Calculated properties

monoclinic calcium magnesium tungstate (Ca<sub>2</sub>MgWO<sub>6</sub>) (P2<sub>1</sub>/c), N atom occupying an O lattice site, site 4e at 0.26 0.72 0.45 by DD-RSH-CAM (remark: further charges may be stable) → ε(3+/2+) − E<sub>v</sub> 2.15 eV, E<sub>c</sub> − ε(3+/2+) 4.00 eV, ε(2+/-) − E<sub>v</sub> 2.98 eV, E<sub>c</sub> − ε(2+/-) 3.17 eV